DFT results

InGa5Al in P4/mmm by r2SCAN → formation energy per atom 0.10 eV atom⁻¹